Simulation summary

Sn cluster of 4 atoms on β-Si3N4(10-10) carrying 4.5 NH2/nm² and 4.5 NH/nm², no reaction with the surface
functional: r²SCAN+rVV10
remark: this method missed its lab check; may include a change of the surface itself; the flat form isn't level
energy of the heaped or upright form relative to the flat-lying form: -0.12 eV

Bi_5 cluster adsorbed on Ag(111), no reaction with the surface
functional: DFT-PBEsol
remark: the same calculation in r2SCAN+rVV10 missed its lab check
energy of the heaped or upright form relative to the flat-lying form: 0.86 eV